Calculated properties

[HSE06] β-Si3N4 [P63/m], Ag on Si's site, net spin 3 μB at charge 0 and 2 μB at charge -1 (remark: such values missed their lab check): emission FWHM at 0 K for electron capture in charge state 0 = 0.48 eV
[HISS] monoclinic HfO2 [P21/c], Tc on Hf's site, net spin 0 μB at charge -3 and 1 μB at charge -4, in a metastable form at charge -3 (remark: one charge is never the lowest (negative U); a lower electronic state was found; the host also self-traps holes; such values missed their lab check): free-to-bound emission linewidth at 0 K (hole capture in charge state -4) = 0.49 eV
[r2SCAN] diamond cubic silicon [Fd-3m], Sc on a lattice site (Sc_Si), N↑ − N↓ equivalent to 0 μB at q = +1 and 1 μB at q = 0, higher-lying local minimum at q = 0 (remark: it has rearranged away from the named sites; such values missed their lab check): emission FWHM at 0 K for electron capture in charge state +1 = 0.07 eV
[DD-r2SCAN] 4H-silicon carbide, Fe in an interstitial position (Fe_i), total magnetization (μB): 1 for q = -1, 0 for q = -2 (remark: such values missed their lab check): free-to-bound emission linewidth at 0 K (hole capture in charge state -2) = 0.39 eV
[HISS] wurtzite GaN [P63mc], Na on Ga's site, net spin 3 μB at charge +1 and 2 μB at charge 0 (remark: the spin is unsure; such values missed their lab check): emission FWHM at 0 K for electron capture in charge state +1 = 0.43 eV
[HISS] alpha-quartz silica [P3_221], Ir in an interstitial position (Ir_i), N↑ − N↓ equivalent to 0 μB at q = +3 and 1 μB at q = +2, higher-lying local minimum at q = +2 (remark: a lower electronic state was found; an unsure charge correction; such values missed their lab check): emission FWHM at 0 K for electron capture in charge state +3 = 0.60 eV